Calculated properties

Calculations on a parallel bilayer of PtS2 on H-MoTe2 midway between AbA BcA and AbA CaB stacking (stacking sequence read from the bottom up, capital letters denote anions, lattice-matched by strain) with optB86b-vdW (remark: not checked against measurements; sensitive to the choice of valence shells) yield a ΔE relative to AbA BcA stacking of 36.64 meV per unit cell and a distance from the top atomic plane of the lower layer to the bottom atomic plane of the upper layer of 3.242 angstrom.
With optB86b-vdW, we obtain for a parallel bilayer of ZrS2 on H-MoTe2 in AbA AbC stacking (stacking sequence read from the bottom up, capital letters denote anions, lattice-matched by strain) (remark: not checked against measurements; rough, as the gap is nearly or fully closed; sensitive to the choice of valence shells) a ΔE relative to AbA BcA stacking of 87.06 meV per unit cell and a distance from the top atomic plane of the lower layer to the bottom atomic plane of the upper layer of 3.700 angstrom.
With HSE06-D3(BJ) on r²SCAN+rVV10 geometries, we obtain for a parallel bilayer of MgCl2 on H-MoTe2 in AbA AbC stacking (stacking sequence read from the bottom up, capital letters denote anions, lattice-matched by strain) (remark: not checked against measurements; sensitive to the layer spacing, which this method didn't relax) a ΔE relative to AbA BcA stacking of 80.96 meV per unit cell.
Calculations on a parallel bilayer of HfS2 on H-MoTe2 with its upper layer shifted 7/12 of the cell's long diagonal from AbA AbC stacking (sites lettered from the bottom, anions in capitals, strained to a common lattice, AbA BcA is at 1/3) with r²SCAN+rVV10 (remark: not checked against measurements; rough, as the gap is nearly or fully closed) yield a ΔE relative to AbA BcA stacking of 29.18 meV per unit cell, a distance from the top atomic plane of the lower layer to the bottom atomic plane of the upper layer of 3.446 angstrom and a Δφ (electrostatic potential in vacuum, above minus below) of -93.5 mV.